Simulation summary

Task: estimate the DFT (PBEsol) result for cesium tin(IV) iodide double perovskite (+2% [001] uniaxial strain, lateral dimensions fixed) (remark: without LO-TO splitting).
Answer: ω_max(Γ) 157 cm-1

Q: What does DFT (PBEsol) give for cadmoselite (cadmium selenide) (ε_[0001] = -3%, uniaxial) (remark: without LO-TO splitting)?
A: The ω_max(Γ) is 192 cm-1.